DFT results

Formula & Theory & Valence band offset (LaN relative to CaTiO3) [eV] & Conduction band offset (LaN relative to CaTiO3) [eV] \\
\hline
Fm-3m LaN(100) on Pnma CaTiO3(010) & r²SCAN+rVV10 with HSE06 band edges & 1.78 & -1.51 \\